DFT results

* Ga2Al2S2Te3Se (space group P1): DFT-HSE06 (remark: doubtful: it includes the strain energy of another functional's geometry) mixing enthalpy with respect to Cc GaAlSSe$_{2}$ and Cc GaAlSTe$_{2}$ 10.08 meV per atom